DFT results

Formula	Space group	Case	Method	Remark	Result
ordered Mg0.5Cd0.5Te0.5Se0.5	No. 160	(11-20)-oriented surface	r2SCAN+rVV10	-	ionization potential 5.7 eV
Al2C5Y4	No. 10	-	DFT-r2SCAN	-	net magnetic moment 0.0 μB per atom
GaLi4S8SbZn2	No. 5	-	r2SCAN+rVV10	-	net magnetic moment 0.0 μB per atom
MgGeAs2	I-42d	-	r2SCAN+rVV10	-	shear modulus 29 GPa; Young's modulus 75 GPa
BiNa4Nb3O12	No. 148	-	DFT-r2SCAN	-	volume 13 Å³ per atom
B5CMn6	No. 38	(001)-oriented surface	DFT-r2SCAN	-	surface energy 2.1 J/m²
nickel aluminate (NiAl2O4)	No. 62	-	r2SCAN+U	-	bulk modulus 175 GPa
C17Hf6Sc12Ti6	No. 164	-	DFT-r2SCAN	-	bulk modulus 122 GPa
AgB24Co35Y12	No. 65	-	DFT-r2SCAN	-	formation energy -0.4 eV per atom
Ni3Zn18Si19P40	P1	-	DFT-r2SCAN	-	largest atomic moment 0.68 μB; magnetisation 0.00 T
N16Sc7Ta8	No. 164	(10-10)-oriented surface	DFT-r2SCAN	-	surface energy 2.2 J/m²
Bi2CaO4	No. 135	-	DFT-r2SCAN	-	volume 19 Å³ per atom
ordered ZnGe0.5Si0.5As2	No. 82	-	DFT-HSE06	-	theoretical least direct gap 1.52 eV; theoretical band gap with spin-orbit coupling 1.33 eV
Be4Se5Zn	No. 82	-	DFT-r2SCAN	-	bulk modulus 76 GPa
Ca4O5Zn	No. 166	-	DFT-r2SCAN	-	net magnetic moment 0.0 μB per atom
InLaS2	No. 166	-	DFT-HSE06	-	complexity factor of the holes in HSE06 1.1; hole mass in HSE06, in the lightest direction 0.23 mₑ; hole mass in HSE06, in the heaviest direction 0.55 mₑ; least vertical distance from the holes' band to the next, near its edge, in HSE06 1.60 eV; assured complexity factor of the holes in HSE06 1.1; assured density-of-states mass of the holes in HSE06 0.39 mₑ
FeMnO4Y	No. 12	-	DFT-r2SCAN	-	net magnetic moment 0.0 μB per atom
Bi3Na2RbS3Te3	No. 12	-	DFT-HSE06	-	theoretical least direct gap 1.95 eV; theoretical band gap with spin-orbit coupling 1.11 eV
CaScAlSiO6	P21/c	-	DFT-r2SCAN	-	density 3.35 g/cm³; energy above competing phases 11 meV/atom; cohesive energy 6.59 eV/atom
Co3Ga13Rb2	No. 38	(011)-oriented surface	r2SCAN+rVV10	-	surface energy 0.8 J/m²
FeO6Sr2Ti	No. 87	ion: H, by: interstitial, directions: 3	a search for hops corrected in HSE06 (with a learned potential, which alone relaxed some or all structures)	here with no correction for the supercell's size	migration barrier for interstitial H in all three directions, by HSE06 0.53 eV
wolframite indium tantalate	No. 13	-	evGW0 from r2SCAN	-	least direct gap by evGW0 6.16 eV
technetium tribromide (TcBr3)	No. 59	spin-paired calculation	r2SCAN+rVV10	-	density 5.32 g/cm³; cohesive energy 3.22 eV/atom; states at Fermi level 1.261 per eV per atom
orthorhombic perovskite bismuth indate	No. 33	-	DFT-HSE06	-	theoretical least direct gap 4.31 eV; theoretical band gap with spin-orbit coupling 3.75 eV
CoNi2Ta	No. 139	(112)-oriented surface	DFT-r2SCAN	-	work function 5.0 eV
HfNbSi	No. 139	-	DFT-r2SCAN	-	density 9.36 g/cm³; energy above competing phases 30 meV/atom; cohesive energy 6.56 eV/atom; states at Fermi level 0.45 per eV per atom
FeMnOs2	No. 40	(100)-oriented surface, slab: large	DFT-r2SCAN	-	adsorption energy of N by r2SCAN -1.18 eV; adsorption energy of O by r2SCAN -0.82 eV; adsorption energy of N less that of O by r2SCAN -0.36 eV
AsLa3Se3	No. 161	neutral Se vacancy (V_Se)	DFT-r2SCAN	-	change of the net moment by a vacancy 0.00 μB
Be3Te4Zn	No. 31	-	DFT-HSE06	-	theoretical band gap 2.5 eV
BN	P63mc	-	DFT-r2SCAN	no self-trapped carrier was found	hole self-trapping energy 0.00 eV
Co7Si18	R-3m	-	DFT-r2SCAN	-	density 4.52 g/cm³; states at Fermi level 0.28 per eV per atom
LiNdS2	No. 166	-	DD-RSH-CAM	4f levels left out	theoretical excess of the least direct gap over the band gap by DD-RSH-CAM 0.94 eV